Calculated properties

Task: estimate the harmonic transition-state theory on RPBE//rev-vdW-DF2 result for the reaction Rh(CH2CHCH2)(CO)2* → Rh(CH2CHCH2)(CO)* + CO* on Si-terminated MnP-type RhSi(011) (axes b < a < c) precovered with 7.6 I per nm² (surface cell area 1.58 nm²) (remark: may be too fast, as any rise to the separated fragments isn't counted).
Answer: log10 of the reaction probability per collision from the gas (300 °C, if the layer doesn't block it) -17.3

Q: What does PBEsol on r²SCAN+rVV10 geometries give for a short-circuited metal-insulator-metal stack of hexagonal wurtzite GaN(0001) with LaO-terminated LaNiO3(001) on both sides (film of 8 cation planes, electrodes of cubic perovskite LaNiO3 strained to match it, single polarization domain) (remark: the same calculation in HSE06 missed its lab check; an electrode reconstructed; an interface reacted; in GaN, electron barriers came out too high and hole barriers too low)?
A: The electron barrier (interface that the polarization points away from) is 1.22 eV, the electron barrier (interface that the polarization points toward) is 0.33 eV, the hole barrier (interface that the polarization points away from) is 0.70 eV and the hole barrier (interface that the polarization points toward) is 1.59 eV.

Task: estimate the DD-RSH-CAM result for a molybdenum interstitial (Mo(i)) in tetragonal gallium aluminum antimonide GaAlSb2 (P-4m2, tetragonal) (ordered alloy) (remark: a lower state may be missing; spin-orbit coupling matters here, and is left out; less sure for a partly filled d or f shell; a charge may not be stable; this method missed its lab check).
Answer: transition level above valence band (+2/+1) 0.10 eV and transition level below conduction band (+2/+1) 1.06 eV

Task: estimate the one-shot HSE06 on r²SCAN+rVV10 orbitals and geometries result for a free-standing (100) film of 6 cation layers cut from non-polar orthorhombic (Pbcn) ZrO2 (indexed on a 5.0 × 5.6 × 5.2 Å cell, with 1 HF taken up on each face per 29 Å² cell) (remark: not checked against measurements; the Pbcn crystal isn't quite a minimum; sensitive to the arrangement of H; the k-mesh can miss a band edge).
Answer: ionisation energy (mean of both faces) 8.86 eV, electron affinity (mean of both faces) 3.16 eV and calculated band gap (counting any surface states) 5.70 eV

Task: estimate the RPA@PBEsol//r²SCAN+rVV10 result for the reaction HF(g) → HF(surface, split or whole) on 4H-polytype SiC(0001) with a single H on each top Si atom, after it has adsorbed 6.1 HF per nm² (0.98 nm² surface cell) (remark: r2SCAN+rVV10 missed its lab check on metals; a rebuilt layer, which a real surface needn't reach; on the hexagonally stacked one of this polytype's two terraces).
Answer: mean reaction energy (from zero up to this coverage) -0.93 eV

Q: What does DFT (r2SCAN) give for a Zn atom (bonded to 4 O; 3.33 Å from the defect) at an O vacancy (charge +2; the missing O was bonded to 3 Zn; nearest metals Zn at 2.1 Å, Zn at 2.7 Å, Zn at 2.7 Å, Ga at 3.2 Å and Zn at 3.3 Å) in amorphous GaZnO_x (Ga/Zn = 1/2) (remark: such values missed their lab check; a learned potential made the glass; includes a lasting rearrangement of the glass)?
A: The quadrupole coupling C_Q of ⁶⁷Zn is 21.0 MHz and the field-gradient asymmetry η is 0.73.

Task: estimate the DFT (r2SCAN) result for B-for-Si substitution at the CSL interface of tetragonal MoSi2(110) and WC-type TaN(0001) (N-terminated) (optimal segregation site, A = 0.71 nm² per solute, coincidence lattice of 4:9 surface meshes, azimuthal rotation 0.1°, TaN strained by 2.8% and 2.5%) (remark: an idealized interface, with no sites tried inside the TaN).
Answer: shortest B-N distance from the solute 1.35 Å, Bader charge of the B solute 0.85 e and Voronoi volume of the B solute 15.0 Å³

Q: What does DLPNO-CCSD(T)/CBS//B3LYP-D4 plus ωB97M-V/SMD solvation give for the aqueous cleavage of the Si-Si bond of SiH3-SiH3 (a cluster model of silicon) by F⁻ (with 6 extra explicit water molecules and 1 M etchant, via an associative route) (remark: this method missed its lab check; rough, as its top isn't a saddle)?
A: The Gibbs energy barrier at 25 °C (largest rise from the reactants or any minimum reached first) is 86.5 kJ/mol and the log10 of the Eyring rate per bond in s⁻¹ (25 °C, 1 mol/L of etchant) is -2.4.

Q: What does LAK on r²SCAN geometries give for an O atom (bonded to 3 In and 1 Zn; 2.73 Å from the defect) at an O vacancy holding two H (charge 0; as two H on metals; the missing O was bonded to 3 In and 1 Zn; nearest metals In at 2.0 Å, Zn at 2.3 Å, In at 2.5 Å, In at 2.5 Å and Zn at 2.6 Å) in amorphous In-Ga-Zn oxide (In:Ga:Zn = 2:1:3) (remark: such values missed their lab check; a learned potential made the glass)?
A: The quadrupole coupling C_Q of ¹⁷O is -2.60 MHz.

Task: estimate the DFT (r2SCAN) result for diffusion of hydrogen in bulk copper (remark: this method missed its lab check).
Answer: migration barrier of the interstitial H 0.36 eV

Task: estimate the optB86b-vdW result for a bilayer of BiTeCl (Te-Bi-Cl from the bottom) on BiTeCl (Cl-Bi-Te from the bottom) in AcB CbA stacking (atomic planes listed from the bottom, A/B/C for anions and a/b/c for cations) (remark: not checked against measurements; sensitive to the choice of valence shells).
Answer: interlayer spacing between the facing atomic planes 3.263 Å

Task: estimate the RPBE on rescaled r²SCAN geometries result for mode I cleavage on (211) in cubic Cu-Be compound CuBe (Pm-3m, cubic) (interlayer spacing 1.09 Å at the cut, mixed Cu/Be termination on both faces) (remark: not checked against measurements).
Answer: relaxed work of separation (both faces together, in the 1×1 cell) 3.54 J/m², rigid work of separation (both faces together, unrelaxed) 3.90 J/m² and peak traction (in rigid separation, estimated at r2SCAN's peak opening) 24.4 GPa

Q: What does DFT (r2SCAN) give for the carbon–carbon complex (CO–CO) in ferroelectric orthorhombic hafnium dioxide (defect charge +1, O site with CN = 4, C1 point symmetry)?
A: The bond length C-C (at the defect) is 1.312 Å and the net spin moment is 1 μB.

Task: estimate the DFT (r2SCAN) result for an O atom (bonded to 2 Ga and 1 Zn at 1.85 to 1.96 Å) in amorphous GaZnO_x (Ga/Zn = 5/1) (non-defective cell, melt-quench realization 4) (remark: such values missed their lab check; a learned potential made the glass).
Answer: quadrupole coupling C_Q of ¹⁷O -4.08 MHz and field-gradient asymmetry η 0.70

Task: estimate the r²SCAN ΔSCF on r²SCAN+rVV10 geometries result for a C atom (in C6H16NSi; bonded to 3 H and C; one of 4 alike) of the adsorbed product of the step SiH3* → SiH2* + H* (earlier: SiH3(NiPr2) dissociates at its bond to NiPr2) on clean α-Al2O3(0001) surface (adsorbate coverage of 0.73 per nm²) (remark: its lab check passed, but had no case like this; the product may have lower forms).
Answer: core-level C 1s binding energy (from the vacuum level of the adsorbate-free surface, calibrated to one measured line) 289.10 eV

Task: estimate the DFT (r2SCAN) result for the beryllium–silicon complex (BeGa–SiIn) in CuAu-I ordered InGaAs2 (In and Ga in alternate (001) planes (the real alloy is mostly random), charge 0, C1 symmetry, local vibrational mode: the 4th highest of 6).
Answer: share of the mode's kinetic energy (on the defect's Si) 0.78, share of the mode's kinetic energy (on an As 2.42 Å from the defect's Si, the higher in share of 2 such) 0.06, share of the mode's kinetic energy (on an As 2.43 Å from the defect's Si) 0.06, share of the mode's kinetic energy (on the defect's Be) 0.06, share of the mode's kinetic energy (on an As 2.42 Å from the defect's Si, the lower in share of 2 such) 0.02 and angle of the motion from the c axis (for the defect's Si) 20 degrees

Q: What does hybrid DFT (HSE06) give for the tantalum–yttrium complex (TaHf–YZr) in HfZrO4 (hafnium zirconate) (Pc, monoclinic) (ferroelectric orthorhombic phase with alternating (001) planes of Hf and Zr, q = +1, S = 1/2, near-C1 symmetry) (remark: a lower, rearranged state exists)?
A: The net spin on all the Hf atoms is -0.03 electrons, the net spin on all the O atoms is 1.04 electrons, the net spin on all the Ta atoms is 0.00 electrons, the net spin on all the Y atoms is 0.00 electrons and the net spin on all the Zr atoms is -0.01 electrons.

Task: estimate the harmonic transition-state theory on RPBE//rev-vdW-DF2 result for the reaction Si2H6* → 2 SiH3* on Si-terminated tetragonal WSi2(112) precovered with 14.5 Si per nm² (surface cell area 1.24 nm²) (remark: the surface itself rearranges; the layer rearranges into a lower form than its reference; the search may have missed a lower arrangement of the layer).
Answer: log10 of the backward rate constant in s⁻¹ (300 °C, per site at unit coverages) -13.0

Q: What does DFT (r2SCAN) give for an O atom (bonded to 3 Ga; 2.89 Å from the defect) at an O vacancy with one H 2.6 Å away (charge -1; as H on metal; the missing O was bonded to 1 In and 2 Ga; the metals nearest to the vacant site are Ga at 1.4 Å, In at 1.9 Å, Ga at 2.1 Å, Zn at 3.1 Å and Ga at 3.4 Å) in amorphous In-Ga-Zn-O (In:Ga:Zn = 1:4:1) (remark: not checked against measurements; a learned potential made the glass; metals trap two of the electrons, and in HSE06 such forms are almost never as stable as charge +1; without the cell's charged background, about 0.2 eV higher per unit of positive charge; with the core hole its sign may differ)?
A: The initial-state O 1s binding-energy shift (relative to its element's mean in the defect-free film) is 0.14 eV and the initial-state O 1s binding-energy shift (relative to the same atom without the defect) is -0.25 eV.

Q: What does TASK give for oxygen vacancy (V_O) close to the interface between amorphous La2O3 and amorphous SiO2 (3.1 Å into the a-La2O3 from interface 1) (remark: one site in one model; the same calculation in HSE06 missed its lab check)?
A: The transition level above valence band of amorphous La2O3 (+1/0) is 3.80 eV.

Q: What does r²SCAN+rVV10 give for the band of the rock of CH3 bonded to Si (the higher in wavenumber of 2 such; 3 modes per cell) at the reacting site after the step O-H* + SiMe3(NMe2) → O-SiMe3* + HNMe2 on La2O3(0001) (hexagonal, hydroxylated, 10.0 OH/nm²) (cell area 1.2 nm²) (remark: such values missed their lab check in r2SCAN+rVV10; one of several forms of this termination; the product may have lower forms)?
A: The harmonic wavenumber (intensity-weighted mean) is 834 cm-1 and the harmonic wavenumber with D in place of H is 720 cm-1.

Task: estimate the optB88-vdW//rev-vdW-DF2 result for the reaction SiH3Cl* → SiH2Cl* + H* on Si-terminated NbSi2(10-12) precovered with 6.5 Br per nm² (1.53 nm² cell) (remark: the same calculation in rev-vdW-DF2 missed its lab check on clean surfaces' barriers; the surface itself rearranges; the layer rearranges into a higher form than its reference, and a lower one may exist; getting through the layer probably has a higher barrier).
Answer: activation barrier from the adsorbed reactant 0.96 eV, reverse activation barrier from the separately adsorbed products 0.67 eV and energy of the transition state relative to the gas-phase reactant 0.58 eV

Task: estimate the ωB97M-V/SMD//B3LYP-D4 result for aqueous H2O2/H3O⁺ oxidation of the Ga-P bond in the GaP model cluster Ga(OH)2(H2O)-PH2 (microsolvated by 3 additional waters, 1 M etchant with its components preassociated, oxidation via a stepwise route) (remark: this method missed its lab check; probably too high, as this functional overestimates saddles with a long O-O bond; the metal has fewer neighbors than in many solids, so may react far more easily than its film; the metal may hold too few waters; ωB97M-V's barriers on metals are below measured ones).
Answer: log10 of the Eyring rate per bond in s⁻¹ (25 °C, 1 mol/L of preassociated etchant) -4.7

Task: estimate the r²SCAN+rVV10 result for the reaction HF(g) → F(surface) + 1/2 H2(g) on bare Ag(111) following fluorine adsorption, 20.8 × 10¹⁴ cm⁻² F added (0.86 nm² surface cell) (remark: this method missed its lab check; a rebuilt layer, which a real surface needn't reach).
Answer: mean reaction energy (from zero up to this coverage) 0.20 eV